Calculated properties

| formula | space group | functional | remark | result | observed |
|---|---|---|---|---|---|
| BeCdGe2As4 | I-4 | PET-MAD-S 1.6 (machine-learned potential) | - | Voigt–Reuss–Hill shear modulus 37.01 GPa; E_Hill 93.41 GPa; highest zone-center phonon frequency of the computed cell 480.6 1/cm; enthalpy of mixing ΔH_mix from the I-42d end members CdGeAs2 and BeGeAs2 32.31 meV/atom; Poisson's ratio (Hill) 0.262; longitudinal acoustic velocity (polycrystalline average) 4.688 km/s | - |
| TaTi2SiC4 | P3m1 | MACE-MPA-0 (machine-learned potential) | - | Voigt–Reuss–Hill shear modulus 59.62 GPa; E_Hill 159.7 GPa; C11 254.8 GPa; C12 123.7 GPa; C13 115.4 GPa; C33 267.2 GPa | - |
| SrSiV2O8 | P-3 | DFT-PBEsol | - | Voigt–Reuss–Hill shear modulus 41.60 GPa; E_Hill 106.1 GPa; C11 158.3 GPa; C12 64.46 GPa; C13 40.27 GPa | - |
| Pd2Si | P-62m | DFT-r2SCAN | doubtful | Voigt–Reuss–Hill shear modulus 57.67 GPa; Poisson's ratio (Hill) 0.364; longitudinal acoustic velocity (polycrystalline average) 5.340 km/s; polycrystalline transverse sound velocity 2.470 km/s; elastic Debye temperature θD 342.8 K | Debye temperature = 337 K (calorimetric, low-temperature specific heat) |
| Fe2PtNi5 | Pbam | MACE-MPA-0 (machine-learned potential) | - | Voigt–Reuss–Hill shear modulus 98.21 GPa; E_Hill 255.6 GPa; highest zone-center phonon frequency of the computed cell 255.6 1/cm; Poisson's ratio (Hill) 0.301; longitudinal acoustic velocity (polycrystalline average) 5.728 km/s; polycrystalline transverse sound velocity 3.056 km/s | - |
| ScPdP | Pnma | DFT-PBEsol | - | Voigt–Reuss–Hill shear modulus 81.57 GPa; E_Hill 208.1 GPa; Poisson's ratio (Hill) 0.276; longitudinal acoustic velocity (polycrystalline average) 6.321 km/s; polycrystalline transverse sound velocity 3.518 km/s; elastic Debye temperature θD 469.7 K | - |
| Mg3HgTe2Se2 | Cmm2 | PET-OMat-S (machine-learned potential) | - | Voigt–Reuss–Hill shear modulus 13.90 GPa; E_Hill 37.15 GPa; highest zone-center phonon frequency of the computed cell 278.4 1/cm; enthalpy of mixing ΔH_mix from the P-43m end members Mg3HgTe4 and Mg3HgSe4 11.89 meV/atom; Poisson's ratio (Hill) 0.336; longitudinal acoustic velocity (polycrystalline average) 3.513 km/s | - |
| Rb2SbSnH | P21/m | PET-OMat-S (machine-learned potential) | - | Voigt–Reuss–Hill shear modulus 7.43 GPa; E_Hill 19.06 GPa; Poisson's ratio (Hill) 0.283; longitudinal acoustic velocity (polycrystalline average) 2.554 km/s; polycrystalline transverse sound velocity 1.406 km/s; elastic Debye temperature θD 140.7 K | - |
| Sc5GeSe3S2 | Cm | PET-OMAD-S (machine-learned potential) | - | Voigt–Reuss–Hill shear modulus 46.59 GPa; E_Hill 114.8 GPa; highest zone-center phonon frequency of the computed cell 294.4 1/cm; enthalpy of mixing ΔH_mix from the C2/m end members Sc5GeSe5 and Sc5GeS5 4.918 meV/atom; Poisson's ratio (Hill) 0.232; longitudinal acoustic velocity (polycrystalline average) 5.498 km/s | - |
| Hf5ZrO6 | P-6 | MACE-MPA-0 (machine-learned potential) | - | Voigt–Reuss–Hill shear modulus 48.14 GPa; E_Hill 131.8 GPa; highest zone-center phonon frequency of the computed cell 476.5 1/cm; enthalpy of mixing ΔH_mix from the P-62m end members ZrO and HfO -0.267 meV/atom; Poisson's ratio (Hill) 0.369; longitudinal acoustic velocity (polycrystalline average) 4.457 km/s | - |
| HfNi2Te3 | C2/m | PET-OMat-S (machine-learned potential) | - | Voigt–Reuss–Hill shear modulus 21.23 GPa; E_Hill 55.34 GPa; Poisson's ratio (Hill) 0.303; longitudinal acoustic velocity (polycrystalline average) 3.053 km/s; polycrystalline transverse sound velocity 1.623 km/s; elastic Debye temperature θD 189.0 K | - |
| Sc2NbSi2 | P4/mbm | SevenNet-l3i5 (machine-learned potential) | - | Voigt–Reuss–Hill shear modulus 59.57 GPa; E_Hill 154.2 GPa; C11 224.0 GPa; C12 107.0 GPa; C13 85.71 GPa; C33 149.8 GPa | - |
| Ba4MgZn3Ge4 | Imm2 | SevenNet-0 (machine-learned potential) | - | Voigt–Reuss–Hill shear modulus 12.48 GPa; E_Hill 33.40 GPa; highest zone-center phonon frequency of the computed cell 231.3 1/cm; enthalpy of mixing ΔH_mix from the P63/mmc end members BaZnGe and BaMgGe 3.704 meV/atom; Poisson's ratio (Hill) 0.338; longitudinal acoustic velocity (polycrystalline average) 3.188 km/s | - |
| BaNiAuP | P4/nmm | PET-OMat-S (machine-learned potential) | - | Voigt–Reuss–Hill shear modulus 24.76 GPa; E_Hill 65.66 GPa; C11 117.7 GPa; C12 36.27 GPa; C13 43.11 GPa; C33 88.66 GPa | - |
| ScAu5 | C2/m | PET-MAD-S 1.6 (machine-learned potential) | - | Voigt–Reuss–Hill shear modulus 20.91 GPa; E_Hill 59.06 GPa; Poisson's ratio (Hill) 0.412; longitudinal acoustic velocity (polycrystalline average) 2.972 km/s; polycrystalline transverse sound velocity 1.148 km/s; elastic Debye temperature θD 148.0 K | - |
| Ni7Cu3 | C2/m | PET-OMat-S (machine-learned potential) | - | Voigt–Reuss–Hill shear modulus 77.90 GPa; E_Hill 205.5 GPa; Poisson's ratio (Hill) 0.319; longitudinal acoustic velocity (polycrystalline average) 5.684 km/s; polycrystalline transverse sound velocity 2.930 km/s; elastic Debye temperature θD 439.1 K | - |
| Mg2HgZn2Se5 | R3m | PET-OMat-S (machine-learned potential) | - | Voigt–Reuss–Hill shear modulus 18.22 GPa; E_Hill 48.42 GPa; C11 75.03 GPa; C12 33.34 GPa; C13 30.67 GPa; C33 85.98 GPa | - |
| Ti2W2CoPt3Si8 | C2/m | PET-OMat-S (machine-learned potential) | - | Voigt–Reuss–Hill shear modulus 56.27 GPa; E_Hill 151.6 GPa; highest zone-center phonon frequency of the computed cell 414.0 1/cm; Poisson's ratio (Hill) 0.347; longitudinal acoustic velocity (polycrystalline average) 5.034 km/s; polycrystalline transverse sound velocity 2.434 km/s | - |
| Ta3Nb3Mo2 | R-3m | PET-OMat-S (machine-learned potential) | - | Voigt–Reuss–Hill shear modulus 34.03 GPa; E_Hill 96.53 GPa; highest zone-center phonon frequency of the computed cell 221.3 1/cm; enthalpy of mixing ΔH_mix from the Im-3m end members Ta3Mo5 and Ta3Nb5 17.28 meV/atom; Poisson's ratio (Hill) 0.418; longitudinal acoustic velocity (polycrystalline average) 4.500 km/s | - |
| GdYSc2O6 | Pmn21 | DFT-PBEsol | - | Voigt–Reuss–Hill shear modulus 85.50 GPa; E_Hill 220.7 GPa; highest zone-center phonon frequency of the computed cell 656.1 1/cm; maximum atom-resolved spin moment 6.847 μB; enthalpy of mixing ΔH_mix from the Pnma end members GdScO3 and YScO3 0.275 meV/atom; Poisson's ratio (Hill) 0.291 | - |
| V3Cr2Ru | P4/mmm | PET-OMat-S (machine-learned potential) | - | Voigt–Reuss–Hill shear modulus 81.62 GPa; E_Hill 218.4 GPa; C11 400.9 GPa; C12 134.1 GPa; C13 135.1 GPa; C33 409.6 GPa | - |
| Cd2HgSTe2 | I-4m2 | DFT (LDA) | - | Voigt–Reuss–Hill shear modulus 13.81 GPa; E_Hill 38.20 GPa; C11 79.76 GPa; C12 37.95 GPa; C13 48.63 GPa; C33 62.22 GPa | - |
| CsMgTlCl6 | P312 | DFT-PBEsol | - | Voigt–Reuss–Hill shear modulus 6.36 GPa; E_Hill 16.89 GPa; C11 30.98 GPa; C12 14.94 GPa; C13 10.95 GPa | - |
| Fe3CoRh4As8 | Cm | PET-OMat-S (machine-learned potential) | - | Voigt–Reuss–Hill shear modulus 62.97 GPa; E_Hill 165.3 GPa; highest zone-center phonon frequency of the computed cell 291.6 1/cm; enthalpy of mixing ΔH_mix from the Pmn21 end members CoRhAs2 and FeRhAs2 -2.507 meV/atom; Poisson's ratio (Hill) 0.312; longitudinal acoustic velocity (polycrystalline average) 5.146 km/s | - |